| Crystal | Space group | Functional | Cell volume per atom [Å³ per atom] |
|---|---|---|---|
| LaHgPb | P6<sub>3</sub>mc, hexagonal | LAK | 32.0 |